Simulation summary

Compound & Symmetry & System & Method & Volume [Å³/atom] \\
\hline
Zr2TiVSi4 & Pmmm, orthorhombic & - & PBE & 16.0 \\
PdRu3Ge2Si2 & Pm, monoclinic & - & SevenNet-l3i5 (machine-learned potential) & 14.8 \\
PbGe3Se4 & Pm & - & LDA & 23.1 \\
ordered Sn0.75Ge0.25O & C2/m, monoclinic & under 1.5 GPa & rev-vdW-DF2 & 16.6 \\
Ca3Sc2N4 & C2/c & - & PET-MAD-S 1.6+D3(BJ) (machine-learned potential) & 15.5 \\
RhPt & R-3m, rhombohedral & - & PET-MAD-S 1.6 (machine-learned potential) & 14.6 \\
WTaS4 & P-6m2, hexagonal & - & PBE+D3(BJ) & 18.1 \\
Ti3W2Si3 & P63/mcm, hexagonal & - & PBEsol & 14.9 \\